HSEsol run on monoclinic ordered PbS₀.₅Te₀.₅ (C2/m) finished: calculated E_gap = 1.0 eV
DFT-PBEsol run on ZrTiS4 (I-4) finished: electron effective mass = 1.11 m_e
DFT-PBEsol run on monoclinic Cu3 Pd5 (C2/m) finished: electronic DOS in a window of about ±0.4 eV centered on the Fermi energy = 1.255 states/eV per atom, energy difference ΔE with respect to the P4/mmm phase = 85.34 meV atom⁻¹
DFT-PBEsol run on orthorhombic ordered In₀.₄Ga₀.₆P (Imm2) finished: electron effective mass = 0.08 m_e
DFT-PBEsol run on hexagonal Cd2 Mo1 N4 W1 (P6̄m2) finished: volume per atom = 11 Å³/atom
optB88-vdW run on tetragonal As3 Bi1 Pd4 Sr2 (P4̄m2) finished: electronic DOS in a window of about ±0.2 eV centered on the Fermi energy = 0.536 states/eV per atom
DFT-HSE06 run on In2Ga2AsSb3 (R-3m), on the lattice of In2Ga2PSb3 (remark: doubtful) finished: electronic DOS in a window of about ±0.2 eV centered on the Fermi energy = 0.409 states/eV per atom
DFT-PBEsol run on CrTi2SiC4 (P3m1), on the lattice of WTi2SiC4 finished: magnetic moment = 0.2 μB/atom
DFT-HSE06 run on monoclinic As3 Na2 Pb4 Rb2 Sb1 (Cm), biaxial ε∥ = +2%, (001) plane finished: calculated E_gap = 0.6 eV
DFT-PBEsol run on cubic Cu1 F3 Tl1 (Pm3̄m) finished: electronic DOS in a window of about ±0.2 eV centered on the Fermi energy = 0.354 states/eV per atom, spin polarization P close to the Fermi level = -3.57 %, max. atomic spin moment ms = 0.159 μ_B
HSEsol run on BaCaAl4Se4Te4 (C222), +1.5% uniaxial strain along [010], other dimensions held finished: calculated direct gap Eg,dir = 3.252 eV
MS-B86bl run on rhombohedral Ba1 F2 Mg1 (R3̄m) finished: formation energy = -2.6 eV atom⁻¹